Simulation summary

Hf2ZrNi3PdAs4 in #8 | optB88-vdW (remark: doubtful: it includes the strain energy of another functional's geometry) | energy of mixing from Hf2ZrNi4As4 and Hf2ZrPd4As4 in the I-42m structure 3.800 meV/atom
Hf2ZrNi2Pd2As4 in #42 | B1WC (remark: doubtful: it includes the strain energy of another functional's geometry) | energy of mixing from Hf2ZrNi4As4 and Hf2ZrPd4As4 in the I-42m structure 10.37 meV/atom